compound & system & functional & remark & result \\
\hline
reaction CFClI$_{2}$(g) + e⁻ → CClI$_{2}$⁺(g) + F(g) + 2e⁻ & - & B2GP-PLYP-D3(BJ)//ωB97X-D3(BJ) & this method's mean absolute error is over its lab check's limit & 0 K thermochemical limit for the reaction 11.74 eV \\
rearranged OH-bearing amorphous InGaZnO$_{4}$ slab with 5.2 Cl atoms per nm² in place of OH & removal of one surface atom as ZnCl2(g), 1.16 nm² supercell & RPBE//r²SCAN+rVV10 & not checked against measurements; a rebuilt layer, which a real surface needn't reach; an upper bound; one patch of a glass that a learned potential made & removal energy of the most easily removed site found, with surface species providing any ligands 1.44 eV \\
clean ruthenium (0001) surface & reaction Ru(PhEt)(Et-chd) → Ru(PhEt)* + Et-chd* (Ru(PhEt)(Et-chd) = (1-ethyl-1,4-cyclohexadiene)(ethylbenzene)ruthenium), surface cell area 1.01 nm² & rev-vdW-DF2//r²SCAN+rVV10 & r2SCAN+rVV10 missed its lab check on barriers; a higher saddle may lie on the way; crowded by its periodic images; the adsorbed molecule has a nearly broken bond & E$_{a}$ from the adsorbed state 1.16 eV \\
Sr-doped rocksalt ZnO with 4.17% of the cation sites substituted & zero external stress, random alloy modelled by one Zn$_{46}$Sr$_{2}$O$_{48}$ SQS & LDA & not checked against measurements & a lattice parameter 4.253 angstrom \\
gaseous InMe(O2CH) & name: (formato)(methyl)indium & ωB97M-V//ωB97X-D3(BJ) & not checked against measurements & vertical ionization energy 7.82 eV; adiabatic ionization energy (AIE) 6.73 eV; VEA 1.40 eV; adiabatic electron affinity 1.90 eV; vertical detachment energy of the anion 2.35 eV \\
hydrogen-passivated silicon (110) surface & neutral Ge atom on Si's site, 1.25 nm² supercell & RPBE//r²SCAN+rVV10 & r2SCAN+rVV10 missed its lab check & E$_{seg}$ (layer 6 → top layer), negative if favorable 0.10 eV; subsurface segregation energy from layer 6 to layer 2, negative if favored 0.00 eV; energy change on moving the atom from the sixth layer to the third layer 0.00 eV; segregation energy from layer 6 to layer 4, negative if favorable 0.00 eV \\
low quartz (SiO$_{2}$) & point defect As$_\text{Si}$, total magnetization (μB): 0 for q = +1, 1 for q = 0 & r²SCAN & one charge is never the lowest (negative U); such barriers missed their lab check, and real ones can be far lower & classical hole capture barrier at charge 0 from the configuration coordinate diagram 0.12 eV; ΔE$_{b}$ for h⁺ capture (Marcus), initial charge state 0 0.09 eV \\
adsorbed PCl$_{3}$ on the hydroxylated ($\bar{1}$11) surface of monoclinic HfO$_{2}$, with 2.3 terminal and 2.3 bridging OH groups per nm² & molecular adsorption, coverage 0.76 nm⁻² & ωB97M-V//r²SCAN+rVV10 & not checked against measurements; at best metastable, as a reacted form is lower in r2SCAN+rVV10 & adsorption energy, negative when adsorption is favourable -0.94 eV \\